NaCl-type AmN: theory against experiment

Density: lab: 13620 kg/m³, or 13.62 g/cm³ (298 K) | calculated: DFT-r2SCAN 13.64 g/cm³